Within transition-state theory on optB88-vdW//r2SCAN+rVV10, the reaction [C2H3O2]* + RuCp2 → C5H5* + [C2H3O2]Ru(C5H5) (RuCp2 = bis(cyclopentadienyl)ruthenium) at a full inhibitor layer of acetic acid (bound by AcOH + NH2* → C2H3O2* + NH3; 4.3 per nm²) on amorphous Si3N4 with surface densities of 4.3 NH2 and 4.3 NH per nm² (1.16 nm² cell, gas at 10 Pa) (remark: not checked against measurements; from a constrained structure, not a true saddle; its edge-sharing tetrahedra may be unusually reactive; one patch of a glass that a learned potential made; the slab has a lower form; with estimated vibrations) is found to have a base-10 logarithm of the unimolecular rate constant from the adsorbed state in s⁻¹ at 250 °C of -33.6.
The reaction Ru(dmpd)* + H2 → RuH(dmpd)* + H* (with that H on an atom that held the fragment) on amorphous SiO2 with 4.1 OH per nm², carrying the product of O-H* + Ru(dmpd)2 → O-Ru(dmpd)* + Hdmpd (1.45 nm² cell, gas at 10 Pa) was studied in transition-state theory on ωB97M-V//r2SCAN+rVV10 (remark: not checked against measurements; one patch of a glass that a learned potential made; the precursor's own reaction is doubtful; the slab has a lower form), where its base-10 logarithm of the unimolecular rate constant from the adsorbed state in s⁻¹ at 250 °C equals 6.3.